DFT results

Crystal  Symmetry  Functional  Remark  Hole effective mass (harmonic mean over directions) [m_e]
GaAlB$_{2}$N$_{4}$  R3m  r2SCAN+rVV10  -  0.631
Cu$_{2}$MgTiS$_{2}$Se$_{2}$  Fmm2  LDA+U  doubtful  1.008